Q: What does r2SCAN meta-GGA give for TiBaF6 in R-3m, rhombohedral?
A: The atomic volume is 14.3 Å³ per atom.

Task: estimate the DFT (PBEsol) result for neutral interstitial tellurium in Zr2NaAsTe2 in R-3m, rhombohedral (24-atom supercell, referenced to the pure elements).
Answer: energy of formation 2.40 eV